When Zr3Al (Pm-3m) is calculated with DFT-r2SCAN, the surface energy of the most stable facet and termination is 1.77 J/m^2.
When NiScSi (Pnma) is calculated with DFT-r2SCAN, the surface energy of the most stable facet and termination is 1.51 J/m^2 and the WF of the most easily formed facet in its most stable termination is 3.34 eV.
When PtZrSi (Pnma) is calculated with DFT-r2SCAN, the surface energy of the most stable facet and termination is 1.86 J/m^2 and the WF of the most easily formed facet in its most stable termination is 4.31 eV.
When Ta2InSe4 (Imm2) is calculated with r2SCAN+rVV10, the surface energy of the most stable facet and termination is 0.19 J/m^2.
When Sn2GaFe3 (P6/mmm) is calculated with DFT-r2SCAN, the surface energy of the most stable facet and termination is 0.38 J/m^2 and the WF of the most easily formed facet in its most stable termination is 4.40 eV.
We ran r2SCAN+rVV10 on SnGaPt (P4/nmm) and found that its surface energy of the most stable facet and termination is 0.77 J/m^2 and its WF of the most easily formed facet in its most stable termination is 4.35 eV.
When Sn2La3O (Pnma) is calculated with DFT-r2SCAN, the surface energy of the most stable facet and termination is 0.61 J/m^2 and the WF of the most easily formed facet in its most stable termination is 3.34 eV.
We ran DFT-r2SCAN on BiRh3Mg3 (R-3m) and found that its surface energy of the most stable facet and termination is 0.52 J/m^2 and its WF of the most easily formed facet in its most stable termination is 3.67 eV.
We ran DFT-PBEsol on Mo3Te4 (R-3) and found that its surface energy of the most stable facet and termination is 0.34 J/m^2 and its WF of the most easily formed facet in its most stable termination is 4.86 eV.
We ran r2SCAN+rVV10 on TiCu2Te3 (C2/m) and found that its surface energy of the most stable facet and termination is 0.29 J/m^2.
We ran DFT-r2SCAN on LaCuGa3 (P4/nmm) and found that its surface energy of the most stable facet and termination is 0.83 J/m^2 and its WF of the most easily formed facet in its most stable termination is 4.04 eV.
When Sc2Hf3N4 (P-3m1) is calculated with DFT-r2SCAN, the surface energy of the most stable facet and termination is 1.60 J/m^2.
When Cu6La2Sr (P6/mmm) is calculated with DFT-r2SCAN, the surface energy of the most stable facet and termination is 0.67 J/m^2 and the WF of the most easily formed facet in its most stable termination is 2.45 eV.
When SnHfSc (P4/nmm) is calculated with DFT-r2SCAN, the surface energy of the most stable facet and termination is 0.79 J/m^2 and the WF of the most easily formed facet in its most stable termination is 3.55 eV.
When Fe7Hf2 (C2/m) is calculated with DFT-r2SCAN, the surface energy of the most stable facet and termination is 2.25 J/m^2 and the WF of the most easily formed facet in its most stable termination is 4.57 eV.
When MoTa2 (I4/mmm) is calculated with DFT-r2SCAN, the surface energy of the most stable facet and termination is 2.70 J/m^2 and the WF of the most easily formed facet in its most stable termination is 4.84 eV.
We ran r2SCAN+rVV10 on Y4C5 (Pbam) and found that its surface energy of the most stable facet and termination is 1.01 J/m^2 and its WF of the most easily formed facet in its most stable termination is 3.38 eV.
We ran r2SCAN+rVV10 on diyttrium carbide electride (R-3m) and found that its surface energy of the most stable facet and termination is 0.99 J/m^2 and its WF of the most easily formed facet in its most stable termination is 4.00 eV.
When Ga3Nb12Sb (Pmmm) is calculated with DFT-r2SCAN, the surface energy of the most stable facet and termination is 1.52 J/m^2 and the WF of the most easily formed facet in its most stable termination is 4.23 eV.
When Sc4Te2Se (R-3m) is calculated with DFT-r2SCAN, the surface energy of the most stable facet and termination is 0.36 J/m^2 and the WF of the most easily formed facet in its most stable termination is 3.39 eV.
When Hf2ZnN (Cmcm) is calculated with DFT-r2SCAN, the surface energy of the most stable facet and termination is 1.66 J/m^2 and the WF of the most easily formed facet in its most stable termination is 4.65 eV.
When Pt2ScSi (Pnma) is calculated with DFT-r2SCAN, the surface energy of the most stable facet and termination is 1.62 J/m^2 and the WF of the most easily formed facet in its most stable termination is 4.55 eV.
When In2GaAs3 (I-4m2) is calculated with r2SCAN+rVV10, the surface energy of the most stable facet and termination is 0.71 J/m^2.
We ran r2SCAN+rVV10 on Ir5FeMg2B2 (P4/mbm) and found that its surface energy of the most stable facet and termination is 2.37 J/m^2.